{"compound": "CdAl2O4", "space_group": "R-3m", "method": "HSE06 with spin-orbit coupling where it matters, over all directions", "mean electron effective mass [electron masses]": 0.33}
{"compound": "Hg₃SeS₂", "space_group": "Cc, no. 9", "method": "r²SCAN+rVV10", "formation energy [eV per atom]": -0.2}
{"compound": "Ru-Ir-Zn compound RuIr₂Zn₉", "space_group": "R3̄m, no. 166", "method": "r2SCAN", "density [g/cm³]": 10.91, "energy above competing phases [meV/atom]": 30, "cohesive energy [eV/atom]": 3.03, "states at Fermi level [per eV per atom]": 0.38}
{"compound": "K2CuBi", "space_group": "Cmcm", "method": "r2SCAN", "shear modulus [GPa]": 8, "Young's modulus [GPa]": 21}
{"compound": "scandium iron boride ScFeB₂", "space_group": "Pnma, no. 62", "system": "(011) facet", "method": "r2SCAN", "surface energy [J/m²]": 2.9}
{"compound": "YCo2Si2", "space_group": "I4/mmm", "method": "r²SCAN, from the Fermi surface", "mean plasma frequency [eV]": 4.07}
{"compound": "manganese germanide Mn₃Ge", "space_group": "P4₂/n, no. 86", "method": "r2SCAN", "largest atomic moment [μB]": 3.68, "magnetisation [T]": 0.00, "size of the spin polarisation at Fermi level [%]": 0.00, "lead of parallel spins over the best other order [meV per magnetic atom]": -78, "lab value": "Mn3Ge (D0_22, I4/mmm): saturation magnetisation = 0.09 T (298 K); Mn3Ge (hexagonal, P63/mmc): ordered moment = 2 μB (for Mn, neutron diffraction)"}
{"compound": "KYbP₂O₇·2H₂O", "space_group": "P2₁/c, no. 14", "method": "HSE06", "calculated band gap [eV]": 4.8}